DFT results

compound; symmetry; case; theory; surface formation energy [J/m^2]
C7H12Li2O11S; P-1; (1-10) surface, ending in Li over O and H; r2SCAN+rVV10; 0.3